Computed values

* yttrium scandium aluminum nitride (YSc2AlN4) [P2/m, no. 10], -3% uniaxial strain parallel to [010]: GGA-PBEsol (remark: doubtful: the gap is so narrow that the bands may be crossed or inverted) calculated energy band gap 0.10 eV